Simulation summary

| crystal | symmetry | system | method | remark | result | measured |
|---|---|---|---|---|---|---|
| Zn5S4Te | I-4m2 | (100) surface, 3.9 Å film | PBE | - | IP 4.96 eV | - |
| manganese aluminium boride MAB phase | - | (100) face, 10.1 Å thin film | PBEsol | - | DOS within ~0.2 eV of E_F 0.581 states/eV per atom; DOS spin polarization near E_F 8.60 %; largest atomic spin magnetic moment 2.361 Bohr magnetons | - |
| PtPdGeSi | Pmn21 | - | PBEsol | - | DOS within ~0.2 eV of E_F 0.251 states/eV per atom | - |
| HfTiSi2 | Pmc21 | (010) face, 15.3 Å thin film | PET-OMat-S (machine-learned potential) | - | surface energy 2.24 J/m^2 | - |
| Cd3SSeTe | P3m1 | neutral Se self-interstitial, pure-element reservoirs, 24-atom supercell | PBEsol | - | formation enthalpy 1.37 eV | - |
| InSb (indium monoantimonide) | - | (110) film, thickness t ≈ 9 Å | PBE | - | IP 4.51 eV | - |
| BaSrZr2O6 | I-42m | (100) face, 8.7 Å thin film | PBEsol | - | mean nearest-neighbour (NN) spacing 2.130 Å; separation of the film's two opposite outermost atomic planes 7.774 Å; minimum atomic pair distance r_min 1.920 Å | - |
| Hf6ZrTiC2N6 | Pm | - | PET-MAD-S 1.6 (machine-learned potential) | - | formation energy per atom -1.76 eV/atom | - |
| In2SeS | Pmn21 | - | PBEsol | - | isotropic aggregate V_S 1.849 km/s; elastic Debye temperature θ_D 210.8 K | - |
| Tl2VCS | P-6m2 | (11-20) face, 6.9 Å thin film | PBEsol | - | mean nearest-neighbour (NN) spacing 2.358 Å; separation of the film's two opposite outermost atomic planes 6.545 Å; minimum atomic pair distance r_min 1.779 Å | - |
| HgZnS2 | P3m1 | - | Stillinger-Weber (force field) | - | Voigt–Reuss–Hill shear modulus 28.08 GPa; Young's modulus (Voigt–Reuss–Hill average) 76.04 GPa; C11 130.3 GPa; C12 67.35 GPa; C13 63.88 GPa; C33 130.0 GPa | - |
| SnGeSb2Te5 | Cm | Te-site As (site 2 of 5), 1/20 substitution | r2SCAN+rVV10 | doubtful: it includes the strain energy of another functional's geometry | substitutional energy 0.92 eV | - |
| 2H-gallium monoarsenide | - | - | LDA | - | calculated direct band gap 0.210 eV | GaAs (cubic, F-43m): band gap 1.4 eV (298 K) |
| ZrSSe | - | neutral Se vacancy in a sheet, cell size N_atoms = 36 | HSEsol | - | CBM depth below vacuum 4.92 eV | - |
| Bi2O2Te | I4/mmm | (100) surface, 3.9 Å film | LDA | - | surface energy 0.54 J/m^2 | - |
| In2Al5GaAs8 | Imm2 | - | r2SCAN | - | harmonic mean of the directional hole effective masses 0.211 m₀; mixing enthalpy with respect to Amm2 InGa3As4 and Amm2 InAl3As4 0.799 meV per atom | - |
| Sn3GeS4Se4 | P3m1 | sheet, 2 layers | LDA | - | harmonic mean of the directional hole effective masses 0.607 m₀ | - |
| NiFe | R-3m | neutral Ni vacancy, 32-atom supercell, Fe-rich conditions | PBEsol | - | formation enthalpy 2.16 eV | - |
| Ni6CuAg2In3 | P-6m2 | - | PET-OMat-S (machine-learned potential) | - | Voigt–Reuss–Hill shear modulus 35.48 GPa; Young's modulus (Voigt–Reuss–Hill average) 95.98 GPa; C11 145.2 GPa; C12 81.83 GPa; C13 84.43 GPa; C33 194.1 GPa | - |
| Bi2SSeTe | R3m | sheet, 2-layer-thick film | RPBE+D3 | doubtful | IP 5.87 eV | - |
| 6R-tantalum disulphide | R3m | neutral interstitial H atom, cell size N_atoms = 24 | r2SCAN+SOC | - | DOS within ~0.4 eV of E_F 0.413 states/eV per atom | - |
| InAlP2 | P3m1 | (11-20) face, 6.0 Å thin film | PBEsol | - | IP 5.61 eV | - |
| Mg2SiGeAs4 | I-4 | - | r2SCAN | - | m_e* 0.52 m₀ | - |
| NiCu | C2/m | (001) face, 8.4 Å thin film | r2SCAN+rVV10 | - | vacuum work function 4.73 eV | - |